First-principles data

intermetallic BaCa2Bi2 (Pnma)
functional: hybrid DFT (HSE06)
computed smallest direct band-gap energy Eg,dir: 0.28 eV

intermetallic Ti3Re2Ni (P-3m1)
functional: DFT (r2SCAN)
atomic volume: 14.5 Å3/atom

α-BiB3O6
functional: DFT (r2SCAN)
E_f: -2.29 eV/atom

intermetallic MgAuIn (F-43m)
functional: DFT-PBEsol
magnetization M: 0.00 μB/atom